Calculated properties

crystal  space group  case  functional  electron mobility from full matrix elements, along the best axis [cm²/(V s)]  electron mobility in the basal plane, where the crystal is tetragonal, trigonal or hexagonal [cm²/(V s)]  electron mobility along c, where the crystal is tetragonal, trigonal or hexagonal [cm²/(V s)]  weighted electron mobility, the mobility times the density-of-states mass to the power 3/2 [cm²/(V s)]  momentum relaxation time of electrons [fs]  size of the Seebeck coefficient with 10¹⁸ electrons per cm³, by that model [μV/K]
Ba₄As₂Te  I-42d, no. 122  carriers: electrons  PBEsol, with HSE06's band energies  57  31  57  17  13  430